Crystal	Space group	Case	Theory	²⁵Mg NQCC [MHz]	Spin density integrated over the atom's Voronoi cell [electrons]
MgO	Fm-3m	Hg on Mg's site, charge +1, spin 1/2, about D4h symmetry, nucleus: Mg with 6 O at 1.99 to 2.12 Å, 4.28 Å from the atom with the most spin, mean of 2 alike	r2SCAN on HSE06 geometries	-6.78	-0.001